{"formula": "Heusler-type trimanganese silicide", "case": "rhodium incorporated on the silicon sublattice, 1 in 8", "xc": "DFT (PBEsol)", "remark": "doubtful", "DOS near E_F (about ±0.4 eV) [states/eV per atom]": 1.038, "spin polarisation of the electronic states near the Fermi level [%]": 51.74, "total spin magnetic moment of the cell [Bohr magnetons]": 8.192, "largest single-site spin moment (m_max) [Bohr magnetons]": 2.097}
{"formula": "PtCaGeSi2", "sg": "I4mm", "case": "lead incorporated on the germanium sublattice, 1 in 9", "xc": "r²SCAN+SOC", "remark": "doubtful: it includes the strain energy of another functional's geometry", "energy of substitution [eV]": 1.1}
{"formula": "CuClI", "sg": "P-1", "xc": "DFT (PBEsol)", "volume per atom [Å3/atom]": 26}
{"formula": "Pd5Pt4Ge4", "sg": "I4/m", "xc": "hybrid DFT (HSE06)", "theoretical energy band gap [eV]": 0.0}
{"formula": "Au2Rh2Ge2Se7S", "sg": "Cm", "xc": "DFT (PBEsol)", "ΔE_mix vs. Imma AuRhGeS4 and Imma AuRhGeSe4 [meV atom⁻¹]": 4.883}
{"formula": "Cs2Ge3Te5", "sg": "C2/m", "case": "(010)-oriented surface, 4.3 Å film", "xc": "hybrid DFT (HSE06)", "theoretical energy band gap [eV]": 1.1}
{"formula": "V3Si4Ge2", "sg": "C2", "xc": "OFR2", "DOS near E_F (about ±0.4 eV) [states/eV per atom]": 0.470}
{"formula": "InIrMg2O6", "sg": "R3", "case": "ruthenium incorporated on the iridium sublattice, 1 in 4", "xc": "optB88-vdW", "remark": "not the ground state; doubtful: it includes the strain energy of another functional's geometry", "energy of substitution [eV]": -0.8}
{"formula": "Mg3Cd3S4Te2", "sg": "Pm", "case": "neutral Mg vacancy (site 1 of 3), 24-atom cell", "xc": "MVS", "remark": "doubtful: the moment doesn't fit the electron count, so bands are partly filled on this k-mesh", "total spin magnetic moment of the cell [Bohr magnetons]": 1.313, "largest single-site spin moment (m_max) [Bohr magnetons]": 0.312}
{"formula": "orthorhombic potassium niobate", "case": "strontium incorporated on the potassium sublattice, 1 in 6", "xc": "DFT (LDA)", "theoretical largest energy gap near the Fermi level [eV]": 1.547, "theoretical energy gap between occupied and unoccupied states [eV]": 0.000}
{"formula": "palladium sulfide", "sg": "P-3m1", "case": "neutral vacant sulfur site, under +2% of biaxial strain in the (0001) plane, 36-atom cell, Pd-rich", "xc": "MACE-MPA-0 (machine-learned potential)", "formation enthalpy [eV]": -0.9}
{"formula": "rhombohedral lanthanum aluminate", "sg": "R-3c", "case": "tantalum incorporated on the aluminum sublattice, 1 in 8", "xc": "r²SCAN+rVV10", "remark": "doubtful: differences from other cells or methods may come from unequal k-meshes, smearings or other settings", "largest single-site spin moment (m_max) [Bohr magnetons]": 0.669}
{"formula": "K2LiInAs2", "sg": "Cmce", "case": "(110) surface, 9.9 Å film", "xc": "DFT (PBEsol)", "ionisation energy [eV]": 3.6}
{"formula": "SrFe2PAs", "sg": "I4mm", "case": "neutral Sr vacancy, 25-atom cell", "xc": "DFT (r2SCAN)", "DOS near E_F (about ±0.4 eV) [states/eV per atom]": 0.726}
{"formula": "Rh2CrTe4", "sg": "C2/m", "case": "(001)-oriented surface, 17.8 Å film", "xc": "MACE-MPA-0 (machine-learned potential)", "surface energy γ [J m-2]": 0.8}
{"formula": "Pb2SSe", "sg": "Pmmm", "case": "neutral selenium antisite on the lead site (next to 6 Se), 24-atom cell", "xc": "HSE03", "remark": "doubtful", "total spin magnetic moment of the cell [Bohr magnetons]": 0.500, "largest single-site spin moment (m_max) [Bohr magnetons]": 0.186}